Simulation summary

crystal, space group, system, method, remark, surface energy [J/m²], measured
(010)-oriented MoTi surface, Cmmm, 4.7 Å thin film, GGA-PBE, -, 2.25, -
NbAs, I41md, "(100) surface, 5.2 Å film", GGA-PBE, doubtful: it includes the strain energy of another functional's geometry, 2.26, -
(010)-oriented CrTiH surface, Amm2, 6.4 Å thin film, GGA-PBEsol, doubtful: it includes the strain energy of another functional's geometry, 2.34, -
(001)-oriented Al2Ni surface, Immm, 4.0 Å thin film, r²SCAN, doubtful: it includes the strain energy of another functional's geometry, 1.76, -
zinc-blende CdSe, F-43m, "(110) surface, 17.2 Å film", LDA, doubtful: it includes the strain energy of another functional's geometry, 0.43, -
CsK3Cl4, R-3m, "(11-20) surface, 6.9 Å film", WC, doubtful: it includes the strain energy of another functional's geometry, 0.27, -
(001)-oriented ordered RuSbTe0.5S0.5 surface, P2_1, 6.0 Å thin film, GGA-PBE, -, 1.37, -
NaTaO3, R3c, "(11-20) surface, 11.0 Å film", CHGNet 0.3.0 (machine-learned potential), -, 0.84, -
WP (tungsten monophosphide), P6_3mc, "(10-10) face, 5.2 Å thin film", MACE-MPA-0 (machine-learned potential), -, 1.22, -
Sr2CuO3 (distrontium copper trioxide), Immm, "(010) face, 3.9 Å thin film", GGA-PBEsol, -, 1.02, -
(10-10)-oriented MoTaN2 surface, P-3m1, 10.0 Å thin film, vdW-DF, doubtful: it includes the strain energy of another functional's geometry, 2.01, -
(110)-oriented rock salt strontium monotelluride surface, Fm-3m, 18.7 Å thin film, PET-OMat-S (machine-learned potential), -, 0.56, -
(100)-oriented laurionite-type HPbOBr surface, -, 3.6 Å thin film, GGA-PBEsol, -, 0.30, -
(10-10)-oriented hcp copper surface, P6_3/mmc, 13.1 Å thin film, SevenNet-l3i5 (machine-learned potential), -, 1.45, Cu (Fm-3m): mean surface energy = 1.67 J/m² (near melting point)
(010)-oriented NiPdCoFe3 surface, Cm, 3.6 Å thin film, GGA-PBEsol, -, 2.51, -
(110)-oriented beta-lithium aluminide surface, -, 8.9 Å thin film, PET-OMat-S (machine-learned potential), -, 0.72, -
(100)-oriented ZnPtZr4 surface, C2/m, 16.3 Å thin film, GGA-PBEsol, -, 2.20, -
CuPt-ordered InGaP2, R3m, "(11-20) surface, 4.0 Å film", LDA, doubtful: it includes the strain energy of another functional's geometry, 0.68, -
NaCl (common salt), -, "(110) face, 16.1 Å thin film", PBE+D3(BJ), doubtful: it includes the strain energy of another functional's geometry, 0.49, NaCl (Fm-3m): surface energy = 0.3 J/m² (single crystal)
AlNbO4 (aluminum orthoniobate), Cmmm, "(010) face, 6.5 Å thin film", GGA-PBE, doubtful: it includes the strain energy of another functional's geometry, 0.19, -
(010)-oriented MoTiGe2 surface, P-6m2, 6.1 Å thin film, GGA-PBE, -, 1.60, -
(100)-oriented Al2CuNi surface, Imm2, 6.9 Å thin film, PET-OMat-S (machine-learned potential), -, 1.48, -
(010)-oriented ordered Ta0.5Nb0.5P surface, Pc, 14.1 Å thin film, PET-OMat-S (machine-learned potential), -, 2.23, -
(11-20)-oriented AlGaInAs3 surface, P3m1, 6.2 Å thin film, GGA-PBE, doubtful: it includes the strain energy of another functional's geometry, 0.58, -